Calculated properties

rhombohedral In1 Na1 O2 [No. 166] | r2SCAN meta-GGA | bulk modulus B: 105 GPa
NdHfSi4C2N5 [Cc] | r2SCAN meta-GGA (remark: 4f levels left out) | calculated E_gap: 1.84 eV
orthorhombic B4 Fe1 Mn1 Ni2 [No. 25] | r2SCAN meta-GGA | bulk modulus B: 250 GPa
Zr3AlC [Cmcm] | r2SCAN meta-GGA | net spin moment: 0.00 μ_B/atom
rhombohedral B1 C2 N1 [No. 160] | TASK | calculated smallest vertical gap minus fundamental gap at the TASK level: 2.20 eV
hexagonal Ge1 Sn1 Te2 [No. 186] | derived from AMSET without the carriers' screening of phonons (r2SCAN's bands fitted to HSE06's, with spin-orbit coupling), and from the phonons' Boltzmann equation (r2SCAN+rVV10) | n-type zT_max at 600 K with κ_lat extrapolated from 300 K: 1.09
orthorhombic Ga1 O8 Sb1 Zr2 [No. 71] | r2SCAN meta-GGA | elastic shear modulus: 99 GPa | E: 257 GPa
hexagonal C3 Nb2 Zr1 [No. 194] | linear response in r2SCAN | electron-phonon coupling constant λ: 0.60
tetragonal Au1 Ba2 P1 [No. 141] | r2SCAN+rVV10 | lattice contribution to the thermal conductivity at 300 K, maximized over direction (Boltzmann equation, r2SCAN functional): 1.93 W/m·K
monoclinic As3 Cu1 Rb2 Si1 Zn1 [No. 6] | r2SCAN+rVV10 | mass density: 3.84 g/cm3 | energy above the lowest-energy combination of other phases: 133 meV per atom | cohesive energy of the solid: 2.99 eV per atom
3R-LaCuO2, temperature: 300 | r2SCAN meta-GGA | lattice contribution to the thermal conductivity at 300 K, maximized over direction (Boltzmann equation, r2SCAN functional): 20.51 W/m·K | r2SCAN-BTE orientationally averaged lattice thermal conductivity at 300 K in the isotopically pure limit: 15.21 W/m·K | four-phonon scattering fraction for heat-carrying modes at 300 K from the Boltzmann transport equation with r2SCAN: 17.6 % | mean free path above which phonons carry half of the heat at 300 K (Boltzmann transport, r²SCAN): 185.5 nm | κph,a (300 K, r2SCAN BTE): 12.47 W/m·K | b-axis lattice thermal conductivity at 300 K from the Boltzmann transport equation with r2SCAN: 12.47 W/m·K
tetragonal Cd1 O2 Sr1 [No. 141] | r2SCAN meta-GGA | bulk modulus B: 112 GPa
Cu4MgTa3O12 [R3] | r2SCAN+U | bulk modulus B: 192 GPa
Au3Sn5P6 [I-43m], temperature: 600, bands: hse06, carriers: holes, doping: 19 | AMSET without the carriers' screening of phonons (r2SCAN's bands fitted to HSE06's, with spin-orbit coupling) | AMSET-predicted Seebeck coefficient α at nh = 10¹⁹ cm⁻³ and T = 600 K: 476 uV/K | (S²σ)_max for hole doping (AMSET, T = 600 K): 81.7 μW/(cm K²) | peak thermoelectric power factor (PF) for holes along the most favorable axis calculated with AMSET at 600 K: 81.7 μW/(cm K²) | thermoelectric power factor (PF) anisotropy ratio, best/worst axis, with hole doping optimized for the best axis (AMSET, T = 600 K): 1.0 | maximum p-type thermoelectric figure of merit at 600 K (assumed κL): 2.47
Si3F10 [P1] | HSE06 hybrid DFT | calculated Eg (direct): 3.13 eV | mass density: 1.79 g/cm3 | energy above the lowest-energy combination of other phases: 48 meV per atom
CsCl-type TiRu, spin-orbit: if heavy | r2SCAN meta-GGA | electrical resistivity of a square nanowire 8 nm wide at 300 K (r2SCAN, with any SOC correction): 25.9 μΩ cm
rhombohedral B1 F7 S1 [No. 146] | r2SCAN+rVV10 | bulk modulus B: 7 GPa
hexagonal H2 Ni1 Pb1 Pr1 [No. 194] | r2SCAN meta-GGA | mean atomic volume: 14.9 Å3/atom
orthorhombic Ag1 As1 Ca2 Ni2 O12 V2 [No. 73] | r2SCAN+U (remark: without scattering by spins) | κL along a at 300 K (BTE, r2SCAN+U): 2.58 W/m·K | κ_lat,b (300 K, BTE, r²SCAN+U): 2.50 W/m·K | c-axis lattice thermal conductivity at 300 K from the Boltzmann transport equation with r2SCAN+U: 2.28 W/m·K | lattice thermal conductivity along the most conductive direction at 300 K (BTE, r2SCAN+U): 2.58 W/m·K | κl,avg (300 K, isotopically pure, BTE, r²SCAN+U): 2.46 W/m·K
orthorhombic B4 Mg1 Nb1 [No. 47] | isotropic Eliashberg theory in r2SCAN | isotropic Eliashberg Tc (r2SCAN, SOC-corrected where applicable): 0.0 K
CsRbPbSi [I41/a], temperature: 300 | r2SCAN meta-GGA | lattice thermal conductivity along [001] at 300 K obtained by solving the BTE with r2SCAN force constants: 0.23 W/m·K
cubic In1 Sn1 Ta6 [No. 200] | r2SCAN meta-GGA | calculated E_gap: 0.00 eV
(010)-oriented orthorhombic As1 Be1 Ga1 Te1 surface [No. 31] | r2SCAN+rVV10 | E_vac − E_VBM: 5.19 eV
tetragonal Ge2 O6 Pd1 [No. 136] | HSE06 hybrid DFT | calculated E_gap: 2.81 eV